Simulation summary

formula  system  method  remark  lowest segregation energy E_seg,min with respect to the most stable solute site in bulk Ir (negative if bound) [eV]
Cl at the Σ9 (114)[1-10] symmetric tilt boundary in face-centred cubic Ir  with 0.8 solute atoms per square nanometre  RPBE  the same calculation in r2SCAN missed its lab check; a lower structure may exist  -2.00